Computed values

## monoclinic LiAc2PdO6 [P21/c, No. 14]
HSE06 results
highest Pd on-site moment magnitude within atom-centered spheres: 0.34 μB
highest O on-site moment magnitude within atom-centered spheres: 0.13 μB

## monoclinic CoPuF5 [C2/c, No. 15]
HSE06 results
highest Pu on-site moment magnitude within atom-centered spheres: 4.35 μB
highest Co on-site moment magnitude within atom-centered spheres: 2.63 μB

## triclinic vanadium(II) phosphate (V3(PO4)2) [P-1, No. 2]
HSE06 results
highest V on-site moment magnitude within atom-centered spheres: 2.27 μB

## SrLa2Mn2O7 [I4mm]
HSE06 results
highest Mn on-site moment magnitude within atom-centered spheres: 3.52 μB